Computed values

Crystal  Case  Functional  Remark  Change in E$_{ads}$ with respect to the pristine surface (positive = less strongly bound) [eV]
MoO$_{2}$Cl$_{2}$ adsorbed on Mo(321) already carrying 12.6 NH adsorbates per square nanometre  periodic surface cell of 1.11 square nanometres  rev-vdW-DF2  this method missed its lab check on clean surfaces; a bond is so stretched that an adsorbate may be little more than its pieces; it may split as it lands; an adsorbed state may be short-lived  2.70
Co(tmeda)Cl2 adsorbed on Co/Si-terminated CoSi(100) precovered with 3.8 I per nm²  1.56 nm² cell, tmeda: tetramethylethylenediamine  optB88-vdW//rev-vdW-DF2  the same calculation in rev-vdW-DF2 missed its lab check on clean surfaces; the search may have missed a lower arrangement of the layer; it binds differently on the clean surface  0.96
Al(C$_{2}$H$_{5}$)$_{3}$ on Al/Rh-terminated RhAl(110) with 9.9 preadsorbed F atoms/nm²  periodic surface cell of 1.01 square nanometres  RPBE//rev-vdW-DF2  the same calculation in rev-vdW-DF2 missed its lab check on clean surfaces; the surface itself rearranges; the layer rearranges into a lower form than its reference; it may split as it lands; the layer has a lower arrangement that the search missed; the search may have missed a lower arrangement of the layer; may include a further rebuilding of the surface; it binds differently on the clean surface  -0.23
CH3OH adsorbed on Ru(0001) precovered with 2.0 CH2CHCHCH2 per nm²  1.02 nm² cell  r²SCAN+rVV10//rev-vdW-DF2  the same calculation in rev-vdW-DF2 missed its lab check on clean surfaces; it binds differently on the clean surface  0.22
SiCl$_{4}$ adsorbed at 3.4 acac nm⁻² precoverage on the Si-terminated CoSi$_{2}$(111) surface  1.49 nm² cell, acac: acetylacetonate  r²SCAN+rVV10//rev-vdW-DF2  the same calculation in rev-vdW-DF2 missed its lab check on clean surfaces; the surface itself rearranges; the layer rearranges into a lower form than its reference; the layer has a lower arrangement that the search missed; the clean surface's cell may differ in width  0.05
SiH$_{3}$SiH$_{2}$ on Si-precovered (14.8 nm⁻²), Si-terminated Mo$_{3}$Si(110)  periodic surface cell of 1.35 square nanometres  rev-vdW-DF2  this method missed its lab check on clean surfaces; an adsorbate has partly split; the layer has a lower arrangement that the search missed  1.25
SiHCl3 adsorbed on Si-terminated MnP-type RhSi(011) (axes b < a < c) precovered with 3.8 CH2CHCH2 per nm²  periodic surface cell of 1.58 square nanometres  optB88-vdW//rev-vdW-DF2  the same calculation in rev-vdW-DF2 missed its lab check on clean surfaces; the layer has a lower arrangement that the search missed; it binds differently on the clean surface  -0.10
NH$_{2}$NH adsorbed on the Rh(111) surface with 1.9 preadsorbed EtCp ligands per nm²  periodic surface cell of 1.57 square nanometres  RPBE//rev-vdW-DF2  the same calculation in rev-vdW-DF2 missed its lab check on clean surfaces; the clean surface's cell may differ in width  0.12
HCOO on Ir(211) at an initial Cp coverage of 1.6 nm⁻²  periodic surface cell of 1.82 square nanometres  r²SCAN+rVV10//rev-vdW-DF2  the same calculation in rev-vdW-DF2 missed its lab check on clean surfaces; the clean surface's cell may differ in width  0.02
TaF$_{5}$/TaSi$_{2}$(10$\bar{1}$2) (Si termination, N(CH$_{3}$)$_{2}$ precoverage 3.9 nm⁻²)  periodic surface cell of 1.53 square nanometres  optB88-vdW//rev-vdW-DF2  the same calculation in rev-vdW-DF2 missed its lab check on clean surfaces; it binds differently on the clean surface  0.39
Al(CH3)3 adsorbed on Al-terminated θ-CuAl2(001) precovered with 3.8 (Cp) per nm²  periodic surface cell of 1.83 square nanometres  r²SCAN+rVV10//rev-vdW-DF2  the same calculation in rev-vdW-DF2 missed its lab check on clean surfaces; the surface itself rearranges; the search may have missed a lower arrangement of the layer; the clean surface's cell may differ in width; it binds differently on the clean surface  0.20
Ti(N(CH3)2)3Cp adsorbed on Si-terminated C54-TiSi2(111) precovered with 3.3 N(CH3)2 per nm²  periodic surface cell of 1.82 square nanometres  RPBE//rev-vdW-DF2  the same calculation in rev-vdW-DF2 missed its lab check on clean surfaces; it binds differently on the clean surface  -0.04